| compound | space group | case | method | result |
|---|---|---|---|---|
| Ta3TiC3Si | Cm | neutral C vacancy (next to 3 Ta and 2 Ti), 24-atom cell | HISS | mean density of states in a window of roughly ±0.4 eV centred on E_F 0.268 states/eV per atom |
| Au8Zn2Sn | C2/m | - | vdW-DF-cx | mean density of states in a window of roughly ±0.4 eV centred on E_F 0.259 states/eV per atom |
| Mo3Ir2Cu3 | R32 | - | HISS | mean density of states in a window of roughly ±0.4 eV centred on E_F 0.482 states/eV per atom |
| Heusler NbCo2Al | Fm-3m | Bi_Co defect, site fraction 1/16 | vdW-DF2 | mean density of states in a window of roughly ±0.4 eV centred on E_F 0.704 states/eV per atom; spin polarization near the Fermi level -19.30 %; net magnetic moment of the simulation cell (spin only) 14.04 μ_B; largest atomic spin magnetic moment 1.010 μ_B |
| Nb3MoS7Se | R3m | V_S[0] defect (site 7 of 7), 36-atom supercell | GFN1-xTB (tight binding) | mean density of states in a window of roughly ±0.4 eV centred on E_F 0.743 states/eV per atom |
| aluminum carbide Al2C | P-3m1 | - | LDA | mean density of states in a window of roughly ±0.4 eV centred on E_F 0.156 states/eV per atom |
| tantalum niobium molybdenum sulfide TaNb2MoS8 | Cm | Ta_Nb[0] defect (site 2 of 2), 24-atom supercell | r²SCAN+rVV10+SOC | mean density of states in a window of roughly ±0.4 eV centred on E_F 0.518 states/eV per atom |
| intermetallic Mg6YAg4 | P-6m2 | Au_Mg defect (4-fold site), site fraction 1/18 | LDA | mean density of states in a window of roughly ±0.4 eV centred on E_F 0.423 states/eV per atom |
| ScPtPd2 | P4/mmm | neutral Pt-on-Pd antisite, 32-atom cell | r²SCAN+SOC | mean density of states in a window of roughly ±0.4 eV centred on E_F 0.676 states/eV per atom |
| tin sulfide SnS | Amm2 | N_S defect (4-fold site), site fraction 1/12 | r2SCAN | mean density of states in a window of roughly ±0.4 eV centred on E_F 0.170 states/eV per atom |
| intermetallic Pu3Al | P4mm | Ga_Al defect, site fraction 1/8 | PBEsol | mean density of states in a window of roughly ±0.4 eV centred on E_F 2.467 states/eV per atom; net magnetic moment of the simulation cell (spin only) 0.050 μ_B; largest atomic spin magnetic moment 3.617 μ_B |
| HfZrSe3Te | P-3m1 | - | OFR2 | mean density of states in a window of roughly ±0.4 eV centred on E_F 0.215 states/eV per atom |
| intermetallic Ti2RuZn | P4/mmm | Al_Zn defect, site fraction 1/8 | LDA | mean density of states in a window of roughly ±0.4 eV centred on E_F 0.621 states/eV per atom |
| Ca3Pd2Au7 | C2/m | - | BEEF-vdW | mean density of states in a window of roughly ±0.4 eV centred on E_F 0.380 states/eV per atom |
| V3C2Si | P6_3/mmc | - | r2SCAN | mean density of states in a window of roughly ±0.4 eV centred on E_F 0.665 states/eV per atom |
| tantalum tungsten molybdenum arsenide TaW2MoAs6 | Cm | - | r²SCAN+SOC | mean density of states in a window of roughly ±0.4 eV centred on E_F 0.386 states/eV per atom |
| Au2CuIn2Sn | P-4m2 | Pd substituting for Cu, 1 in 4 | PBEsol | mean density of states in a window of roughly ±0.4 eV centred on E_F 0.386 states/eV per atom |
| WP2 | C2/m | Bi substituting for W, 1 in 12 | r2SCAN | mean density of states in a window of roughly ±0.4 eV centred on E_F 0.334 states/eV per atom |
| Ag2CuSiS4 | I-4 | Co_Cu defect, site fraction 1/4 | HSE06 | mean density of states in a window of roughly ±0.4 eV centred on E_F 0.314 states/eV per atom; net magnetic moment of the simulation cell (spin only) 0.000 μ_B; largest atomic spin magnetic moment 2.554 μ_B |
| nickel silicide NiSi | Pmmn | Mg_Ni defect, site fraction 1/16 | HSE06 | mean density of states in a window of roughly ±0.4 eV centred on E_F 0.262 states/eV per atom |
| intermetallic Ca2YPt9 | C2/m | Sr_Ca defect, site fraction 1/6 | HSEsol | mean density of states in a window of roughly ±0.4 eV centred on E_F 0.493 states/eV per atom |
| niobium molybdenum vanadium sulfide Nb2MoVS8 | Imm2 | - | r²SCAN+D3(BJ) | mean density of states in a window of roughly ±0.4 eV centred on E_F 0.582 states/eV per atom |
| intermetallic Ca2Ir4Ga3Al | P-4m2 | V_Ca[0] defect, 30-atom supercell | HSE06 | mean density of states in a window of roughly ±0.4 eV centred on E_F 0.319 states/eV per atom |
| tungsten platinum germanide WPt2Ge3 | Pmc2_1 | V_Ge[0] defect (next to 2 Ge, 5 Pt and 1 W), 24-atom supercell | r2SCAN | mean density of states in a window of roughly ±0.4 eV centred on E_F 0.324 states/eV per atom |